With HSE06 on r2SCAN geometries, we obtain for an O atom (bonded to 1 In and 2 Ga; 2.16 Å from the defect) at interstitial H (charge -1; as a hydroxyl; nearest metals Ga at 2.6 Å, Ga at 2.6 Å, Ga at 2.8 Å, Ga at 3.4 Å and Zn at 3.4 Å) in amorphous In-Ga-Zn-O (In:Ga:Zn = 2:3:1) (remark: such values missed their lab check; a learned potential made the glass; it may ionize in a larger cell; metals trap two of the electrons, and in HSE06 such forms are almost never as stable as charge +1) a C_Q(¹⁷O) of 4.12 MHz.
With LAK on r2SCAN geometries, we obtain for an O atom (bonded to 2 In and 2 Zn; 3.68 Å from the defect) at interstitial H (charge +1; as a hydroxyl; nearest metals Zn at 2.4 Å, Zn at 2.6 Å, In at 2.7 Å, In at 2.9 Å and In at 2.9 Å) in amorphous oxide of In and Zn in the atomic ratio 2:1 (remark: such values missed their lab check; a learned potential made the glass) a C_Q(¹⁷O) of 5.01 MHz.
With r2SCAN with semicore states, we obtain for an O atom (bonded to 2 Ga at 1.81 to 1.82 Å) in amorphous oxide of In and Ga in the atomic ratio 1:5 (quenched sample no. 8, free of defects) (remark: such values missed their lab check; a learned potential made the glass; the sign means little, as η is near 1) a C_Q(¹⁷O) of -5.03 MHz.
With r2SCAN with semicore states, we obtain for an O atom (bonded to 2 Ga and 1 Zn at 1.83 to 2.00 Å) in amorphous oxide of Ga and Zn in the atomic ratio 1:1 (quenched sample no. 5, free of defects) (remark: such values missed their lab check; a learned potential made the glass) a C_Q(¹⁷O) of 5.47 MHz.